When Ba4PtCuZn2 [Amm2] is calculated with r2SCAN+rVV10, the total magnetic moment per atom is 0.00 Bohr magnetons per atom.
When HgBeS2 [I-42d] is calculated with r²SCAN, the EFG tensor eigenvalue Vzz for Hg is 13.7 ×10²¹ V/m², the mercury electric field gradient (EFG) asymmetry parameter is 0.00, the unsigned quadrupole coupling constant (QCC) of Hg is 129 MHz and the highest NQR transition frequency for Hg is 64.3 MHz.
When the Mössbauer hyperfine parameters of 197Au in Hf2AuZn16 [R3m] is calculated with r²SCAN, the nuclear quadrupole splitting of Au is -0.74 mm/s, the EFG tensor eigenvalue Vzz for Au is -6.97 ×10²¹ V/m² and the gold electric field gradient (EFG) asymmetry parameter is 0.00.
When free holes in Ba2MgBi2 [Cmc2_1] is calculated with r2SCAN with spin–orbit coupling (remark: The undoped crystal's own electrons and holes change the coefficient by 10 μV/K or more up to 10¹⁸ per cm³ at 600 K and up to 10¹⁹ at 900 K, and the second set's often at heavier doping and lower temperature too. Those values hang on the gap, and on giving electrons and holes the same relaxation time. r2SCAN usually makes a gap too narrow. HSE06 gives these bands a gap of 0.47 eV), the thermoelectric power at 900 K and a carrier density of 1e+18 cm⁻³ is 0 uV/K.
When VCrIr2 [P4/mmm] is calculated with r2SCAN with spin–orbit coupling, the magnetocrystalline anisotropy K is 2.09 MJ/m³ and the MAE is 0.71 meV per magnetic atom.
We ran r²SCAN on Ba2Pt6GaB [R-3m] and found that its EFG tensor eigenvalue Vzz for Pt is -20.0 ×10²¹ V/m² and its platinum electric field gradient (EFG) asymmetry parameter is 0.01.
When FeRh2Ir2 [Immm] is calculated with r²SCAN, the unsigned quadrupole coupling constant (QCC) of Ir is 98.0 MHz and the highest NQR transition frequency for Ir is 52.6 MHz.
We ran r²SCAN on the Mössbauer hyperfine parameters of 193Ir in Y3IrAl3Ge2 [P-62m] and found that its nuclear quadrupole splitting of Ir is 0.13 mm/s, its EFG tensor eigenvalue Vzz for Ir is 0.85 ×10²¹ V/m² and its iridium electric field gradient (EFG) asymmetry parameter is 0.00.